{"formula": "amorphous Ga-Zn-O with Ga:Zn = 1:2", "case": "Ga atom (bonded to 4 O; 3.42 Å from the defect) at interstitial H (charge -1; as H on metal; nearest metals Zn at 1.6 Å, Zn at 1.8 Å, Ga at 3.2 Å, Ga at 3.4 Å and Zn at 3.5 Å)", "xc": "r2SCAN", "remark": "not checked against measurements; a learned potential made the glass; usually not the lowest form at this charge; includes a lasting rearrangement of the glass; without the cell's charged background, about 0.2 eV higher per unit of positive charge; with the core hole its sign may differ", "initial-state Ga 1s binding-energy shift (relative to its element's mean in the defect-free film) [eV]": 0.04, "initial-state Ga 1s binding-energy shift (relative to the same atom without the defect) [eV]": 0.02}
{"formula": "one Xe atom on free-standing graphene with a six-atom hole (one ring)", "xc": "RPBE-D3(0) on r2SCAN+rVV10 geometries", "remark": "r2SCAN+rVV10 missed its lab check on the few such cases measured; partly strain, at r2SCAN+rVV10's lattice constant", "energy relative to the free gas (at the transition state for passing through) [eV]": 0.48, "barrier to pass through the sheet from its physisorption well [eV]": 0.64}
{"formula": "anatase TiO2(001) hydroxylated to 4.7 terminal OH groups/nm²", "case": "F atom (in F2HOTi; bonded to Ti; accepting an H bond from O; one of 2 alike) of the adsorbed product of the step O-TiF3* + H2O → O-TiF2(OH)* + HF (earlier: TiF4 binds at O-H and loses F as HF), coverage 0.78 per nm²", "xc": "PBEsol ΔSCF on r2SCAN+rVV10 geometries", "remark": "its lab check passed, but had no case like this; the real surface's full reconstruction is left out; the product may have lower forms", "core-level F 1s binding energy (from the vacuum level of the adsorbate-free surface, calibrated to one measured line) [eV]": 690.01}
{"formula": "hydrolytic cleavage of the silicon–oxygen bond of the low-k organosilicate model compound Si(CH3)(OH)2-OSiH3 by H3O⁺ in aqueous acid", "case": "no further explicit waters, etchant at 1 mol/L, associative path", "xc": "PBE0-D3(BJ)/SMD//B3LYP-D4", "remark": "this method missed its lab check; the change with temperature is unreliable; with so few waters the barrier may be far off", "log10 of the Eyring rate per bond in s⁻¹ (80 °C, 1 mol/L of etchant)": 1.1, "log10 of the Eyring rate per bond in s⁻¹ (160 °C, 1 mol/L of etchant)": 3.4}
{"formula": "Ti2AlN", "sg": "P63/mmc", "case": "Rh migration by the vacancy mechanism, on Al's site, paired with a vacancy of Al", "xc": "r2SCAN", "remark": "not checked against measurements; activation energies built on it missed their lab check", "migration barrier (within the (001) plane) [eV]": 0.88, "top of the highest hop in which the guest moves (above the lowest guest-vacancy pair) [eV]": 0.81}
{"formula": "GeH4 adsorption complex on clean Cu(100)", "case": "coverage 0.99 per nm², reacted: split into GeH3 (on Cu) and H (on Cu), 1 Ge-H bond opened", "xc": "RPBE", "remark": "the same calculation in r2SCAN+rVV10 missed its lab check", "reactive adsorption energy from the gas (negative if exothermic) [eV]": -0.35}
{"formula": "Zr-site Pd in amorphous Ni50Zr50", "case": "mean over sites", "xc": "r2SCAN", "remark": "not checked against measurements; a learned potential made the glass; only 1 site gave a value; sites were chosen for an easy hop of the host's atom", "binding energy to a neighbouring Zr vacancy (positive if they attract) [eV]": -0.28, "barrier to hop into a neighbouring Zr vacancy [eV]": 0.45}
{"formula": "adlayer of EtCp on Al-terminated Ni2Al3(10-11)", "case": "1.21 nm² cell", "xc": "rev-vdW-DF2", "work function (0.8 per nm²) [eV]": 3.69, "mean Bader charge per adsorbate (0.8 per nm²) [e]": -1.93, "work function (1.7 per nm²) [eV]": 3.59, "mean Bader charge per adsorbate (1.7 per nm²) [e]": -1.91, "work function (2.5 per nm²) [eV]": 3.44, "mean Bader charge per adsorbate (2.5 per nm²) [e]": -1.60}